{"formula": "bilayer of WSSe (S-W-Se from the bottom) on MoSSe (Se-Mo-S from the bottom) in AbA CbC stacking", "case": "anion positions in capital letters, lowest plane first, strained to remove the lattice mismatch", "xc": "HSE06 on r2SCAN+rVV10 geometries", "remark": "not checked against measurements", "calculated energy gap [eV]": 1.38}
{"formula": "polar orthorhombic Hf0.5Zr0.5O2 (space group Pca2₁)", "case": "Hf16Zr16O64 SQS supercell, one configuration, matched to the polar phase's (001) plane at -3% biaxial strain, own lowest-energy orientation", "xc": "HSE06 on r2SCAN+rVV10 geometries", "remark": "not checked against measurements", "calculated energy gap [eV]": 5.65}
{"formula": "polar orthorhombic (Pca21) HfO2 with N on 3.12% of the anion sites and compensating vacancies on 1.56% of the O sites", "case": "(111) film at +2% biaxial strain, Hf32O61N2 cell", "xc": "r2SCAN+rVV10", "remark": "not checked against measurements", "calculated energy gap (counting any defect levels) [eV]": 3.79}
{"formula": "tetragonal (P42/nmc) HfO2 with Cd on 6.25% of the cation sites and compensating vacancies on 3.12% of the O sites", "case": "stress-free, one quasi-random Hf30Cd2O62 cell", "xc": "LDA", "remark": "not checked against measurements; the tetragonal cell is distorted, and is tetragonal only on average", "calculated energy gap (counting any defect levels) [eV]": 3.59}
{"formula": "Cd-doped wurtzite ZnO with Cd on 25% of cation sites", "case": "(0001) film, in-plane biaxial strain +2%, a single quasi-random Zn36Cd12O48 configuration", "xc": "r²SCAN", "remark": "the same calculation in HSE06 missed its lab check", "calculated energy gap (counting any defect levels) [eV]": 0.84}
{"formula": "a bilayer of α-In2Se3-type In2S3 (fourfold side up) on α-In2Se3-type In2S3 (fourfold side down) in AbBcA BcAaB stacking", "case": "sites lettered from the bottom, anions in capitals", "xc": "HSE06 on r2SCAN+rVV10 geometries", "remark": "not checked against measurements", "calculated energy gap [eV]": 1.91}
{"formula": "Hf0.5Zr0.5O2 in the tetragonal P42/nmc structure with La replacing 3.12% of the cations and F replacing 1.56% of the anions", "case": "relaxed lattice parameters and positions (zero stress), one Zr16Hf15LaO63F SQS, no configurational averaging", "xc": "HSE06", "remark": "not checked against measurements; the tetragonal cell is distorted, and is tetragonal only on average", "calculated energy gap (counting any defect levels) [eV]": 5.96}
{"formula": "layered hexagonal AlN alloyed with Sb (16.7% of the cation sublattice), flat layers imposed", "case": "relaxed lattice parameters and positions (zero stress), one Al40Sb8N48 SQS, no configurational averaging", "xc": "r2SCAN+rVV10", "remark": "the same calculation in HSE06 missed its lab check", "calculated energy gap (counting any defect levels) [eV]": 0.87}
{"formula": "rock salt Al0.75Sc0.25N with Be on 18.8% of the cation sites and compensating vacancies on 6.25% of the N sites", "case": "stress-free, one quasi-random Al27Sc12Be9N45 cell", "xc": "HSE06 on r2SCAN+rVV10 geometries", "remark": "this method missed its lab check", "calculated energy gap (counting any defect levels) [eV]": 2.51}
{"formula": "Sc-substituted polar orthorhombic ZrO2 with Sc on 18.8% of cation sites and 4.69% of the O sites vacant to compensate it", "case": "zero stress, single Zr26Sc6O61 SQS, homogeneous polarization switching via Pbcm, O ions crossing the cation planes", "xc": "HSE06 on r2SCAN+rVV10 geometries", "remark": "a more distorted form of the stress-free polar phase is lower", "calculated energy gap (at the transition state) [eV]": 4.58}
{"formula": "rutile TiO2 with 1 Mg for Ti and 2 Ta for Ti in 16 formula units", "case": "lowest arrangement found, stress-free, space group Cm", "xc": "r2SCAN+rVV10", "remark": "not checked against measurements; the rutile cell can't hold a distortion that may lower it", "calculated energy gap [eV]": 2.22}
{"formula": "P21/c ZrO2 with 6.25% of the cations replaced by Sb, charge-balanced by O vacancies at 1.56% site concentration", "case": "relaxed lattice parameters and positions (zero stress), one Zr30Sb2O63 SQS, no configurational averaging", "xc": "HSE06", "remark": "not checked against measurements", "calculated energy gap (counting any defect levels) [eV]": 3.16}
{"formula": "Y-doped rocksalt Ga0.75Sc0.25N with 4.17% of the cation sites substituted", "case": "relaxed lattice parameters and positions (zero stress), one Ga34Sc12Y2N48 SQS, no configurational averaging", "xc": "PBEsol", "remark": "the same calculation in HSE06 missed its lab check", "calculated energy gap (counting any defect levels) [eV]": 1.29}
{"formula": "3-layer stack of InSe in AbbA CaaC AbbA stacking", "case": "stacking listed bottom to top, anions in uppercase", "xc": "LDA", "remark": "not checked against measurements", "calculated energy gap [eV]": 0.81}
{"formula": "Zr-substituted perovskite BaTiO3 (2 Zr on Ti sites per 8 formula units)", "case": "space group Cm, single quasi-random configuration, relaxed stress-free cell", "xc": "DD-PBE0 on r2SCAN+rVV10 geometries", "remark": "not checked against measurements", "calculated energy gap [eV]": 4.10}
{"formula": "Sc-doped wurtzite GaN with Sc on 16.7% of cation sites", "case": "(0001) thin film, 0% epitaxial strain, one Ga40Sc8N48 SQS supercell, lowest unconstrained path found for ferroelectric switching of 48 f.u.", "xc": "HSE06 on r2SCAN+rVV10 geometries", "calculated energy gap (at the transition state) [eV]": 3.28}